First-principles data

compound, system, method, remark, "O 1s binding energy shift in the initial-state approximation, relative to the O mean in the pristine film [eV]", initial-state O 1s core-level binding energy shift relative to the same atom in the defect-free structure [eV]
amorphous InGaZnO₄ with a low mass density of 4.75 g cm⁻³, "O atom (bonded to 1 In and 2 Ga; 2.98 Å from the defect) at an O vacancy holding one H (charge +1; as H on metal; the missing O was bonded to 1 Ga and 2 Zn; nearest metals Ga at 1.8 Å, Zn at 2.1 Å, Zn at 2.8 Å, In at 3.1 Å and Ga at 3.7 Å)", r²SCAN, "not checked against measurements; a learned potential made the glass; without the cell's charged background, about 0.2 eV higher per unit of positive charge; with the core hole its sign may differ", 0.39, 0.25